Calculated properties

crystal; symmetry; system; functional; remark; result
polar orthorhombic HfO2; Pca2_1; Y at the Hf position (Y_Hf), charge +1, spin 1, about C1 symmetry, nucleus: O with 3 Hf at 2.13 to 2.27 Å and 1 O at 2.33 Å, with the most spin; PBEsol on HSE06 geometries; "a lower, rearranged state exists; the defect's images may have set the spin's place; the electron may be partly the host's own"; "isotropic ¹⁷O hyperfine constant A_iso -14.9 MHz; A_dip(¹⁷O) (A∥ = A_iso + 2A_dip) -33.0 MHz; oxygen-17 quadrupole coupling constant (QCC) -5.65 MHz; Voronoi spin population of the atom 0.446 electrons"
theta-Al2O3; -; Mg at the Al position (Mg_Al), charge +1, spin 1, on the Al site with 6 O at a mean 1.93 Å, about Cs symmetry, nucleus: O with 2 Al at 1.83 to 1.97 Å and 1 Mg at 2.11 Å, with the most spin, mean of 2 alike; DD-PBE0 on HSE06 geometries; -; "isotropic ¹⁷O hyperfine constant A_iso -29.2 MHz; A_dip(¹⁷O) (A∥ = A_iso + 2A_dip) -64.8 MHz; oxygen-17 quadrupole coupling constant (QCC) -14.9 MHz; Voronoi spin population of the atom 0.864 electrons"
monoclinic ZrO2; P21/c; Nb on Zr's site next to Sc on Zr's site, charge +1, spin 1/2, about C1 symmetry, nucleus: O with 2 Zr at 2.18 to 2.26 Å and 1 Sc at 2.20 Å, with the most spin; r2SCAN on HSE06 geometries; "a lower, rearranged state exists; in a test radical the isotropic part was over 25% off the all-electron value"; "isotropic ¹⁷O hyperfine constant A_iso -83.9 MHz; A_dip(¹⁷O) (A∥ = A_iso + 2A_dip) -108 MHz"
magnesium oxide MgO; -; complex formed by Ti at the Mg position and a missing Mg atom (Ti_Mg–v_Mg), charge +1, spin 1/2, about Cs symmetry, nucleus: O with 6 Mg at 2.08 to 2.15 Å, 2.96 Å from the atom with the most spin; PBEsol on HSE06 geometries; HSE06, which gave the structure, may spread the hole too far; "isotropic ¹⁷O hyperfine constant A_iso -0.52 MHz; A_dip(¹⁷O) (A∥ = A_iso + 2A_dip) -4.33 MHz; oxygen-17 quadrupole coupling constant (QCC) -0.60 MHz; Voronoi spin population of the atom 0.026 electrons"
rutile GeO2; P4_2/mnm; complex formed by Si at the Ge position and a missing Ge atom (Si_Ge–v_Ge), charge -2, spin 1, about C1 symmetry, nucleus: O with 3 Ge at 1.88 to 1.93 Å, 2.48 Å from the atom with the most spin; DD-PBE0 on HSE06 geometries; -; "isotropic ¹⁷O hyperfine constant A_iso -7.48 MHz; A_dip(¹⁷O) (A∥ = A_iso + 2A_dip) -6.27 MHz; oxygen-17 quadrupole coupling constant (QCC) 7.15 MHz; Voronoi spin population of the atom 0.066 electrons"
β-Ga2O3; C2/m; Ca on Ga's site next to Li on Ga's site, charge 0, spin 1/2, on the Ga site with 4 O at a mean 1.84 Å and the Ga site with 6 O at a mean 2.00 Å, about C1 symmetry, nucleus: O with 1 O at 1.31 Å, 1 Li at 1.92 Å and 1 Ga at 2.00 Å, 1.31 Å from the atom with the most spin; DD-PBE0 on HSE06 geometries; -; "isotropic ¹⁷O hyperfine constant A_iso -42.1 MHz; A_dip(¹⁷O) (A∥ = A_iso + 2A_dip) -76.9 MHz; oxygen-17 quadrupole coupling constant (QCC) -14.3 MHz; Voronoi spin population of the atom 0.425 electrons"
zircon-type HfSiO4; -; Sc at the Hf position (Sc_Hf), charge 0, spin 1/2, about C1 symmetry, nucleus: O with 1 Si at 1.63 Å, 1 Sc at 2.17 Å and 1 Hf at 2.20 Å, 2.62 Å from the atom with the most spin; PBEsol on HSE06 geometries; a lower, rearranged state exists; "isotropic ¹⁷O hyperfine constant A_iso -3.25 MHz; A_dip(¹⁷O) (A∥ = A_iso + 2A_dip) -2.78 MHz; Voronoi spin population of the atom 0.016 electrons"
ordered Hf0.5Zr0.5O2; Pc; complex formed by F at the O position and Y at the Zr position (F_O–Y_Zr), polar orthorhombic phase, Hf and Zr in alternate (001) planes, charge -1, spin 1/2, on the O site with 1 Hf and 2 Zr at a mean 2.11 Å, about C1 symmetry, nucleus: O with 2 Zr at 2.01 to 2.21 Å and 1 Hf at 2.08 Å, 2.21 Å from the atom with the most spin; HSE06; this charge is never the stable one; "isotropic ¹⁷O hyperfine constant A_iso -4.04 MHz; A_dip(¹⁷O) (A∥ = A_iso + 2A_dip) -3.62 MHz; oxygen-17 quadrupole coupling constant (QCC) 1.80 MHz; asymmetry parameter η 0.44; Voronoi spin population of the atom 0.054 electrons; l = 1 component of the spin population in the atom's PAW sphere 0.011 electrons"